Computed values

| Crystal | Symmetry | Case | Functional | Remark | Work function [eV] |
|---|---|---|---|---|---|
| (100) La3GeN surface | #127 | 7.0 Å slab | DFT (PBEsol) | - | 2.48 |
| Ag-Cu-In compound AgCu3In | #2 | (001) surface, 18.2 Å slab | HSEsol | - | 4.40 |
| Hf-Pd compound Hf5Pd3 | #123 | (110) surface, 9.1 Å slab | MVS | - | 3.88 |
| Zr2PtGe2 (zirconium platinum germanide) | #12 | (100) surface, 8.9 Å slab | SOGGA | - | 4.08 |
| Nb-Ru-Cu compound NbRuCu | #107 | (110) surface, 6.8 Å slab | r2SCAN meta-GGA | - | 4.65 |
| W-Mo compound W6Mo | #69 | (100) surface, 7.9 Å slab | DFT-LDA | - | 4.61 |
| Ti-Cu-Al compound Ti4CuAl3 | #160 | (11-20) surface, 5.7 Å slab | optB88-vdW | doubtful: the cells may differ in a second way, such as a distortion that only some of them made, so their differences needn't come from the stated change | 3.34 |
| Pt2Cu | - | (0001) film, about 13 Å thick, with Au for the outermost Pt | DFT-LDA | doubtful | 5.37 |
| Ag-Al compound Ag3Al | #15 | (001) surface, 4.7 Å slab | r2SCAN meta-GGA | - | 4.45 |
| NaBa2RuO6 (sodium barium ruthenium oxide) | - | (110) surface slab, about 12 Å thick, with carbon in place of the outermost oxygen | DFT (PBEsol) | - | 4.77 |
| LaRuGe3 (lanthanum ruthenium germanide) | #107 | (100) surface, 8.8 Å slab | r2SCAN meta-GGA | - | 4.06 |
| Ni6Cu3Sn2Sb (nickel copper tin antimonide) | #164 | (10-10) surface, 10.8 Å slab | DFT (PBEsol) | - | 4.68 |